First-principles data

With DFT (r2SCAN), we obtain for a Sc5SiS4(110) slab (I4/m, No. 87) (outermost layer ScS, subsurface ScS and ScSi) a shift of the outer Sc atoms toward the vacuum, relative to the slab midplane of -0.19 Å and a shift of the outer S atoms toward the vacuum, relative to the slab midplane of 0.09 Å.
With DFT (r2SCAN), we obtain for a GaZnAgS3(010) slab (Cm, No. 8) (outermost layer GaZnAgS3, subsurface GaZnAgS3) a shift of the outer Ga atoms toward the vacuum, relative to the slab midplane of -0.47 Å, a shift of the outer Zn atoms toward the vacuum, relative to the slab midplane of -0.48 Å and a shift of the outer Ag atoms toward the vacuum, relative to the slab midplane of -0.48 Å.
With DFT (r2SCAN), we obtain for a Zr4CN3(110) slab (Pm-3m, No. 221) (outermost layer a half layer of Zr2N2, subsurface Zr2CN) a shift of the outer Zr atoms toward the vacuum, relative to the slab midplane of -0.21 Å and a shift of the outer N atoms toward the vacuum, relative to the slab midplane of -0.14 Å.
Calculations on the (001) surface of Cu3VO4 (I-42m) (ending in half a plane of Cu over 2 O) with DFT (r2SCAN) yield a shift of the outer Cu atoms toward the vacuum, relative to the slab midplane of -0.78 Å.
Calculations on the (110) surface of A15 Zr3Sn (Pm-3n) (ending in half a plane of Sn over Zr) with DFT (r2SCAN) yield a shift of the outer Sn atoms toward the vacuum, relative to the slab midplane of -0.19 Å.
With DFT (r2SCAN), we obtain for the (001) surface of metavariscite (AlPO4·2H2O) (outermost layer a half layer of H, subsurface O) a shift of the outer H atoms toward the vacuum, relative to the slab midplane of -0.08 Å.
With r2SCAN+rVV10, we obtain for an AlGaCu2Te4(001) slab (I-42m, No. 121) (outermost layer a half layer of Cu, subsurface 2 Te) a shift of the outer Cu atoms toward the vacuum, relative to the slab midplane of -1.25 Å.
Calculations on a Co4Fe3Ge(101) slab (P4/mmm, No. 123) (outermost layer a half layer of FeGe, subsurface 2 Co) with DFT (r2SCAN) yield a shift of the outer Fe atoms toward the vacuum, relative to the slab midplane of -0.14 Å and a shift of the outer Ge atoms toward the vacuum, relative to the slab midplane of -0.15 Å.
With DFT (r2SCAN), we obtain for a B2 InLa(110) slab (outermost layer InLa, subsurface InLa) a shift of the outer In atoms toward the vacuum, relative to the slab midplane of -0.13 Å and a shift of the outer La atoms toward the vacuum, relative to the slab midplane of 0.17 Å.
Calculations on the (11-1) surface of InNbO4 (P2/c) (ending in O over O and O) with DFT (r2SCAN) yield a shift of the outer O atoms toward the vacuum, relative to the slab midplane of -0.07 Å.
With DFT (r2SCAN), we obtain for a WTiN2(110) slab (P4/mmm, No. 123) (outermost layer WTiN2, subsurface WTiN2) a shift of the outer W atoms toward the vacuum, relative to the slab midplane of -0.15 Å and a shift of the outer Ti atoms toward the vacuum, relative to the slab midplane of -0.11 Å.
Calculations on a SnMnCs2Te4(010) slab (Fddd, No. 70) (outermost layer 2 Te, subsurface Cs2MnSn) with r2SCAN+rVV10 yield a shift of the outer Te atoms toward the vacuum, relative to the slab midplane of -0.10 Å.
With DFT (r2SCAN), we obtain for a RhSi3P3(101) slab (P2_1, No. 4) (outermost layer Si, subsurface 2 P) a shift of the outer Si atoms toward the vacuum, relative to the slab midplane of -1.00 Å.
With r2SCAN+rVV10, we obtain for a Ge5AsTe4(110) slab (I4/mmm, No. 139) (outermost layer Ge5AsTe4, subsurface Ge5AsTe4) a shift of the outer Te atoms toward the vacuum, relative to the slab midplane of 0.06 Å and a shift of the outer As atoms toward the vacuum, relative to the slab midplane of -0.29 Å.
With DFT (r2SCAN), we obtain for a Hf4CN3(110) slab (Pm-3m, No. 221) (outermost layer a half layer of Hf2N2, subsurface Hf2CN) a shift of the outer Hf atoms toward the vacuum, relative to the slab midplane of -0.21 Å and a shift of the outer N atoms toward the vacuum, relative to the slab midplane of -0.12 Å.
Calculations on the (101) surface of Y4CON2 (I4/mmm) (ending in half a plane of YO over YN) with DFT (r2SCAN) yield a shift of the outer O atoms toward the vacuum, relative to the slab midplane of -0.13 Å and a shift of the outer Y atoms toward the vacuum, relative to the slab midplane of -0.11 Å.
With r2SCAN+U, we obtain for the (101) surface of Sr3Fe2O5 (Immm) (ending in half a plane of O over FeO, O and Sr) a shift of the outer O atoms toward the vacuum, relative to the slab midplane of -0.44 Å.
Calculations on a ZnTi3C(111) slab (Pm-3m, No. 221) (outermost layer a half layer of C, subsurface Ti3Zn) with DFT (r2SCAN) yield a shift of the outer C atoms toward the vacuum, relative to the slab midplane of -0.20 Å.
With DFT (r2SCAN), we obtain for the (100) surface of SrTi2O5 (Cmcm) (ending in SrTi2O5 over SrTi2O5) a shift of the outer Sr atoms toward the vacuum, relative to the slab midplane of 0.06 Å and a shift of the outer Ti atoms toward the vacuum, relative to the slab midplane of -0.17 Å.
Calculations on a Ti5Ge4(100) slab (Pnma, No. 62) (outermost layer 2 Ti, subsurface Ge) with DFT (r2SCAN) yield a shift of the outer Ti atoms toward the vacuum, relative to the slab midplane of -0.40 Å.
With DFT (r2SCAN), we obtain for a double perovskite ReBa2NaO6(110) slab (outermost layer 2 O, subsurface NaBa2ReO2) a shift of the outer O atoms toward the vacuum, relative to the slab midplane of -0.11 Å.
With DFT (r2SCAN), we obtain for a SnTi3(110) slab (Cmcm, No. 63) (outermost layer TiSn, subsurface Ti) a shift of the outer Sn atoms toward the vacuum, relative to the slab midplane of 0.05 Å and a shift of the outer Ti atoms toward the vacuum, relative to the slab midplane of -0.38 Å.
With DFT (r2SCAN), we obtain for a VNaSe2(01-12) slab (R-3m, No. 166) (outermost layer Se, subsurface NaV) a shift of the outer Se atoms toward the vacuum, relative to the slab midplane of -0.13 Å.
Calculations on a La2Ca3Si4(11-1) slab (P2_1/c, No. 14) (outermost layer a half layer of Ca, subsurface La) with DFT (r2SCAN) yield a shift of the outer Ca atoms toward the vacuum, relative to the slab midplane of -0.16 Å.
With DFT (r2SCAN), we obtain for a Sr6CoC2N7(010) slab (P2_12_12, No. 18) (outermost layer a half layer of N, subsurface C) a shift of the outer N atoms toward the vacuum, relative to the slab midplane of -0.54 Å.
With r2SCAN+rVV10, we obtain for the (100) surface of Cd3SeS2 (Fdd2) (ending in Cd3SeS2 over Cd3SeS2) a shift of the outer Se atoms toward the vacuum, relative to the slab midplane of 0.26 Å and a shift of the outer S atoms toward the vacuum, relative to the slab midplane of 0.13 Å.
Calculations on the (112) surface of LaZn2Al2 (I4/mmm) (ending in Zn over LaAl2) with DFT (r2SCAN) yield a shift of the outer Zn atoms toward the vacuum, relative to the slab midplane of -0.18 Å.
Calculations on the (210) surface of rock-salt SrTe (Fm-3m) (ending in SrTe over SrTe) with r2SCAN+rVV10 yield a shift of the outer Sr atoms toward the vacuum, relative to the slab midplane of -0.16 Å and a shift of the outer Te atoms toward the vacuum, relative to the slab midplane of 0.08 Å.
Calculations on a PaRb2F7(001) slab (C2/c, No. 15) (outermost layer F, subsurface F and Rb) with DFT (r2SCAN) yield a shift of the outer F atoms toward the vacuum, relative to the slab midplane of 0.14 Å.
With DFT (r2SCAN), we obtain for a Nb5Se4(310) slab (I4/m, No. 87) (outermost layer Se, subsurface Nb, Se and Nb) a shift of the outer Se atoms toward the vacuum, relative to the slab midplane of 0.41 Å.
With r2SCAN+rVV10, we obtain for the (110) surface of Sn2SiS4 (P21/c) (ending in Sn over S) a shift of the outer Sn atoms toward the vacuum, relative to the slab midplane of -0.17 Å.
With DFT (r2SCAN), we obtain for a BaCuSe2O6(010) slab (C2/c, No. 15) (outermost layer a half layer of O, subsurface a half layer of O and 2 O) a shift of the outer O atoms toward the vacuum, relative to the slab midplane of -1.50 Å.